single sodium adatom supported on monolayer SnS2 in the 1T phase | transition-state theory on PBEsol with r2SCAN+rVV10's prefactor (remark: the same calculation in r2SCAN+rVV10 missed its lab check on barriers; only a scale, as the barrier is under 3 kT) | rate per path of hopping in the easiest direction (250 °C) 2.3e+11 s⁻¹ | rate per path of hopping in the easiest direction (400 °C) 4e+11 s⁻¹
single Ta adatom on 3% biaxially tensile-strained Ru(0001) | transition-state theory on PBEsol with r2SCAN+rVV10's prefactor (remark: not checked against measurements) | rate per path of hopping in the easiest direction (25 °C) 8300 s⁻¹ | rate per path of hopping in the easiest direction (100 °C) 400000 s⁻¹ | rate per path of hopping in the easiest direction (250 °C) 3.4e+07 s⁻¹ | rate per path of hopping in the easiest direction (400 °C) 3.9e+08 s⁻¹
one adsorbed Nb atom on an Zr(0001) substrate | transition-state theory on RPBE with PBEsol's prefactor (remark: the same calculation in r2SCAN+rVV10 missed its lab check on barriers; the slab's magnetism may be an artefact; only a scale, as the barrier is under 3 kT) | rate per path of hopping in the easiest direction (250 °C) 9.4e+10 s⁻¹ | rate per path of hopping in the easiest direction (400 °C) 1.6e+11 s⁻¹
one adsorbed Sn atom on an Rh(111) substrate | transition-state theory on r2SCAN+rVV10 with PBEsol's prefactor (remark: this method missed its lab check on barriers; the slab's magnetism may be an artefact) | rate per path of hopping in the easiest direction (25 °C) 8e+09 s⁻¹ | rate per path of hopping in the easiest direction (100 °C) 2.3e+10 s⁻¹
a single Ir adatom on Re(0001) | transition-state theory on PBEsol with r2SCAN+rVV10's prefactor (remark: the same calculation in r2SCAN+rVV10 missed its lab check on barriers) | rate per path of hopping in the easiest direction (25 °C) 1.7 s⁻¹ | rate per path of hopping in the easiest direction (100 °C) 490 s⁻¹ | rate per path of hopping in the easiest direction (250 °C) 310000 s⁻¹ | rate per path of hopping in the easiest direction (400 °C) 1.1e+07 s⁻¹
one adsorbed W atom on an Mg(0001) substrate | transition-state theory on RPBE with r2SCAN+rVV10's prefactor (remark: the same calculation in r2SCAN+rVV10 missed its lab check on barriers; the adatom is metastable, as it's lower once it enters or rearranges the surface; only a scale, as the barrier is under 3 kT) | rate per path of hopping in the easiest direction (25 °C) 8.4e+10 s⁻¹ | rate per path of hopping in the easiest direction (100 °C) 1.5e+11 s⁻¹ | rate per path of hopping in the easiest direction (250 °C) 2.7e+11 s⁻¹ | rate per path of hopping in the easiest direction (400 °C) 3.8e+11 s⁻¹
nickel adatom on vanadium (110) | transition-state theory on r2SCAN+rVV10 with PBEsol's prefactor (remark: this method missed its lab check on barriers; the slab's magnetism may be an artefact) | rate per path of hopping in the easiest direction (25 °C) 7.6e+06 s⁻¹ | rate per path of hopping in the easiest direction (100 °C) 9.5e+07 s⁻¹ | rate per path of hopping in the easiest direction (250 °C) 1.7e+09 s⁻¹ | rate per path of hopping in the easiest direction (400 °C) 8.2e+09 s⁻¹
one Ag adatom on adsorbate-free anatase TiO2(101) | transition-state theory on PBEsol with r2SCAN+rVV10's prefactor (remark: the same calculation in r2SCAN+rVV10 missed its lab check on barriers) | rate per path of hopping in the easiest direction (25 °C) 150 s⁻¹ | rate per path of hopping in the easiest direction (100 °C) 22000 s⁻¹ | rate per path of hopping in the easiest direction (250 °C) 6.6e+06 s⁻¹ | rate per path of hopping in the easiest direction (400 °C) 1.5e+08 s⁻¹
a single Nb adatom on W(211) | transition-state theory on RPBE with PBEsol's prefactor (remark: the same calculation in r2SCAN+rVV10 missed its lab check on barriers) | rate per path of hopping in the easiest direction (25 °C) 46 s⁻¹ | rate per path of hopping in the easiest direction (100 °C) 6800 s⁻¹ | rate per path of hopping in the easiest direction (250 °C) 2e+06 s⁻¹ | rate per path of hopping in the easiest direction (400 °C) 4.6e+07 s⁻¹
single titanium adatom on a bare MgO(100) surface | transition-state theory on rev-vdW-DF2 with r2SCAN+rVV10's prefactor (remark: the same calculation in r2SCAN+rVV10 missed its lab check on barriers) | rate per path of hopping in the easiest direction (25 °C) 2.7 s⁻¹ | rate per path of hopping in the easiest direction (100 °C) 520 s⁻¹ | rate per path of hopping in the easiest direction (250 °C) 210000 s⁻¹ | rate per path of hopping in the easiest direction (400 °C) 5.8e+06 s⁻¹
one adsorbed C atom on an Mo(100) substrate | transition-state theory on RPBE with PBEsol's prefactor (remark: the same calculation in r2SCAN+rVV10 missed its lab check on barriers; probably depends on the cell's size) | rate per path of hopping in the easiest direction (25 °C) 1.4e-16 s⁻¹ | rate per path of hopping in the easiest direction (100 °C) 9e-11 s⁻¹ | rate per path of hopping in the easiest direction (250 °C) 0.00039 s⁻¹ | rate per path of hopping in the easiest direction (400 °C) 1.9 s⁻¹
Pt monomer on monolayer MoSe2 | transition-state theory on r2SCAN+rVV10 (remark: this method missed its lab check on barriers) | rate per path of hopping in the easiest direction (25 °C) 18 s⁻¹ | rate per path of hopping in the easiest direction (100 °C) 3600 s⁻¹ | rate per path of hopping in the easiest direction (250 °C) 1.5e+06 s⁻¹ | rate per path of hopping in the easiest direction (400 °C) 4.2e+07 s⁻¹